First-principles data

Task: estimate the LDA result for Ca-doped antipolar orthorhombic Pbca HfO2 with 6.25% Ca on the cation sites and 3.12% charge-compensating O vacancies on the O sites (polar-phase (001) in-plane lattice, ε_∥ = +2%, this phase in its lowest-energy epitaxial orientation, single quasirandom Hf30Ca2O62 supercell) (remark: not checked against measurements).
Answer: total energy relative to the ferroelectric orthorhombic (Pca2_1) film -36.7 meV per formula unit

Q: What does HSE06 on r²SCAN+rVV10 geometries give for antipolar orthorhombic (Pbca) HfO2 co-doped with 6.25 cat.% La and 6.25 cat.% Ta (polar-phase (001) in-plane lattice, ε_∥ = 0%, this phase in its lowest-energy epitaxial orientation, single quasirandom Hf28La2Ta2O64 supercell) (remark: not checked against measurements)?
A: The total energy relative to the ferroelectric orthorhombic (Pca2_1) film is -9.1 meV per formula unit.

Task: estimate the r²SCAN result for monoclinic P21/c Hf0.5Zr0.5O2 with 3.12% cation-site Zn doping and 1.56% of O sites vacant for charge compensation (polar-phase (111) in-plane lattice, ε_∥ = -2%, this phase in its lowest-energy epitaxial orientation, single quasirandom Zr16Hf15ZnO63 supercell) (remark: not checked against measurements; the monoclinic phase is strongly distorted).
Answer: total energy relative to the ferroelectric orthorhombic (Pca2_1) film -5.3 meV per formula unit

Q: What does LDA give for erbium-doped HfO2 in the polar Pca2_1 phase, Er on 6.25% of cation sites with compensating V_O on 1.56% of O sites (polar-phase (001) in-plane lattice, ε_∥ = -2%, this phase in its lowest-energy epitaxial orientation, single quasirandom Hf30Er2O63 supercell) (remark: not checked against measurements)?
A: The total energy relative to the ferroelectric orthorhombic (Pca2_1) film is -25.2 meV per formula unit.

Q: What does r²SCAN+rVV10 give for monoclinic (P21/c) ZrO2 (clamped to the polar phase's (101) plane at +3% biaxial strain, in its own lowest orientation) (remark: not checked against measurements)?
A: The total energy relative to the ferroelectric orthorhombic (Pca2_1) film is -53.5 meV per formula unit.

Q: What does LDA give for polar orthorhombic ZrO2 with Sn substituting for 6.25% of the cations (polar-phase (001) in-plane lattice, ε_∥ = +2%, this phase in its lowest-energy epitaxial orientation, single quasirandom Zr30Sn2O64 supercell) (remark: not checked against measurements)?
A: The total energy relative to the ferroelectric orthorhombic (Pca2_1) film is -10.7 meV per formula unit.

Q: What does r²SCAN+rVV10 give for charge-compensated La-doped tetragonal ZrO2 (P42/nmc) with La on 6.25% of cation sites and vacancies on 1.56% of O sites (polar-phase (001) in-plane lattice, ε_∥ = 0%, this phase in its lowest-energy epitaxial orientation, single quasirandom Zr30La2O63 supercell) (remark: this method missed its lab check)?
A: The total energy relative to the ferroelectric orthorhombic (Pca2_1) film is 6.2 meV per formula unit.

Q: What does LDA give for magnesium-doped HfO2 in the polar Pca2_1 phase, Mg on 3.12% of cation sites with compensating V_O on 1.56% of O sites (polar-phase (001) in-plane lattice, ε_∥ = +2%, this phase in its lowest-energy epitaxial orientation, single quasirandom Hf31MgO63 supercell) (remark: not checked against measurements)?
A: The total energy relative to the ferroelectric orthorhombic (Pca2_1) film is -14.3 meV per formula unit.